First-principles data

Crystal & Symmetry & System & Theory & Remark & Result \\
\hline
Ti4NbGa3(1 0 0) slab & I4/mmm, #139 & 10.9 Å thick & HSE06 & - & N(E) within ~0.2 eV of E_F 0.427 states/eV per atom \\
SrCa5Ag6 & P2/m & neutral Ca vacancy (site 2 of 3), 24-atom cell & r2SCAN+rVV10+SOC & - & N(E) within ~0.4 eV of E_F 0.578 states/eV per atom \\
Bi2S3 (bismuth sulphide) & P-1, #2 & neutral missing Bi atom (site 3 of 3), supercell of 30 atoms, under sulfur-rich conditions & r2SCAN & - & energy of formation 1.84 eV \\
Ge4Bi3InTe10 & Pm, #6 & neutral missing Ge atom (site 2 of 4), 36-atom supercell & HSE06 & - & N(E) within ~0.4 eV of E_F 0.212 states/eV per atom \\
Ti8AlC4 & C2/m, #12 & neutral Al on the C site, 26-atom supercell, referenced to the pure elements & HSE06 & doubtful: it includes the strain energy of another functional's geometry & energy of formation 5.66 eV \\
Be2Ge2P3As & C2, #5 & - & r2SCAN & - & lattice parameter along the a axis 11.73 angstrom; b 5.239 angstrom; c 5.246 angstrom \\
LuHOS & P21/m, #11 & - & PBEsol & - & G_H 34.60 GPa; E_Hill 90.61 GPa; Hill-averaged Poisson ratio 0.310; v_L (polycrystal) 4.382 km s⁻¹; speed of sound (shear waves, polycrystal) 2.301 km s⁻¹; elastic-constant Debye temperature T_D 316.1 K \\
Cd4ZnSe2Te3(0 1 0) slab & Imm2, #44 & 4.4 Å thick & sX-LDA & - & ionization potential 5.98 eV \\
La5Pd2Al & Fmmm & Sn substituting for Al, 1 in 4 & HSE06 & - & substitution energy E_sub -1.33 eV \\
monoclinic wolframite-type cupric tungstate(0 1 0) slab & - & 11.0 Å thick & HSE06 & not the ground state & ionization potential 9.14 eV \\
Sc4PdNi2Zn(10-10) slab & R-3m, #166 & 6.5 Å thick & HSEsol & - & N(E) within ~0.2 eV of E_F 0.565 states/eV per atom \\
VRh(0 0 1) slab & P2/m, #10 & 6.5 Å thick & PBEsol & - & E_surf 2.67 J/m² \\
In7Te10 & R32, #155 & Ga-for-In substitution (site 3 of 3), 1 out of 14 & PBEsol & - & lattice parameter along the a axis 14.79 angstrom; c 18.84 angstrom; average distance from the dopant site to its 4 nearest neighbors 2.644 angstrom; per-atom volume change ΔV/V_0 -1.047 % \\
Mg3Au & P31m, #157 & Ni-for-Au substitution, 1 out of 18 & optB88-vdW & doubtful: it includes the strain energy of another functional's geometry & substitution energy E_sub 1.25 eV \\
InAlSbAs(11-20) slab & P3m1, #156 & 4.3 Å thick & HISS & - & electron affinity χ 3.48 eV \\
ScS (scandium monosulphide) & P63/mmc, #194 & (11-20) surface plane, 9.0 Å thick & r2SCAN & - & avg. NN distance r_NN 2.494 angstrom; film thickness t from the outermost nuclear positions 7.533 angstrom; shortest nearest-neighbor distance 2.427 angstrom \\